Computed values

Compound & Case & Theory & Remark & Result \\
\hline
B/Lu co-doped zinc-blende AlN (16.7% B and 16.7% Lu, as fractions of cation sites) & unstressed, disorder represented by a single Al$_{32}$B$_8$Lu$_8$N$_{48}$ quasirandom cell & r2SCAN+rVV10 & - & ECN of N 2.8; mean bond length around N 1.761 angstrom \\
layered hexagonal (held flat) AlN with B on 8.33% of the cation sites and La on 8.33% of the cation sites & stress-free, one quasi-random Al40B4La4N48 cell & r2SCAN+rVV10 & - & ECN of N 3.3; mean bond length around N 1.851 angstrom \\
o-HfO$_2$ (Pca2_1) anion-codoped with N (1.56% of the anion sites) and F (1.56% of the anion sites) & σ = 0, Hf$_{32}$O$_{62}$NF supercell & r2SCAN+rVV10 & - & ECN of N 4.0 \\
beryllium- and oxygen-doped cubic rocksalt Al$_{0.75}$Sc$_{0.25}$N (8.33% of cation sites and 8.33% of anion sites, respectively) & unstressed, disorder represented by a single Al$_{32}$Sc$_{12}$Be$_4$N$_{44}$O$_4$ quasirandom cell & r2SCAN+rVV10 & - & ECN of N 5.4; mean bond length around N 2.036 angstrom; ECN of O 4.3; mean bond length around O 2.039 angstrom \\
GaN in the flat-layer P6_3/mmc-type hexagonal structure (planarity imposed), with Li on 12.5% and P on 12.5% of cation sites & unstressed, disorder represented by a single Ga$_{36}$Li$_6$P$_6$N$_{48}$ quasirandom cell & r2SCAN+rVV10 & - & ECN of N 3.3; mean bond length around N 1.874 angstrom \\
In/La co-doped zinc-blende AlN (8.33% In and 8.33% La, as fractions of cation sites) & unstressed, disorder represented by a single Al$_{40}$In$_4$La$_4$N$_{48}$ quasirandom cell & r2SCAN+rVV10 & - & ECN of N 3.6; mean bond length around N 1.921 angstrom \\
calcium and germanium co-doped GaN, rocksalt phase, at 4.17% and 4.17% of the cation sites, respectively & unstressed, disorder represented by a single Ga$_{44}$Ca$_2$Ge$_2$N$_{48}$ quasirandom cell & r2SCAN+rVV10 & - & ECN of N 5.8; mean bond length around N 2.110 angstrom \\
AlN in the flat-layer P6_3/mmc-type hexagonal structure (planarity imposed), with Zn on 16.7% and Hf on 16.7% of cation sites & in-plane cell vectors of the wurtzite phase's (0001) plane scaled by +1% biaxial strain, one special quasi-random Al$_{32}$Zn$_8$Hf$_8$N$_{48}$ cell & r2SCAN+rVV10 & - & ECN of N 3.6; mean bond length around N 1.901 angstrom \\
wurtzite GaN with 8.33% Ca and 8.33% Ti on the cation sublattice & (0001) layer biaxially strained by 0%, one Ga$_{40}$Ca$_4$Ti$_4$N$_{48}$ quasirandom cell, no configurational averaging & r2SCAN+rVV10 & - & ECN of N 3.8; mean bond length around N 1.954 angstrom \\
layered hexagonal (held flat) GaN with Mg on 12.5% of the cation sites and Mo on 4.17% of the cation sites & stress-free, one quasi-random Ga40Mg6Mo2N48 cell & r2SCAN+rVV10 & - & ECN of N 3.7; mean bond length around N 1.962 angstrom \\
AlN in the flat-layer P6_3/mmc-type hexagonal structure (planarity imposed), with Ca on 16.7% and Ti on 16.7% of cation sites & in-plane cell vectors of the wurtzite phase's (0001) plane scaled by -2% biaxial strain, one special quasi-random Al$_{32}$Ca$_8$Ti$_8$N$_{48}$ cell & r2SCAN+rVV10 & - & ECN of N 3.1; mean bond length around N 1.838 angstrom \\
vacancy-compensated N-doped tetragonal Hf$_{0.5}$Zr$_{0.5}$O$_2$ (P42/nmc), with N on 3.12% of anion sites and vacancies on 1.56% of O sites & epitaxially strained to the (111) plane of the polar phase at +2% biaxial strain, in its own lowest-energy orientation, single Hf$_{16}$Zr$_{16}$O$_{61}$N$_2$ SQS & r2SCAN+rVV10 & the tetragonal cell is distorted, and is tetragonal only on average & ECN of N 3.9; mean bond length around N 2.174 angstrom \\